Simulation summary

Crystal, Space group, Case, Functional, Mean nearest-neighbour distance [angstrom], Mean bond length between the Tl site and its 12 nearest neighbours [angstrom]
TlMgLaMoO6, F-43m, at the lattice parameters of KMgLaMoO6, DFT (PBE), 2.113, 2.810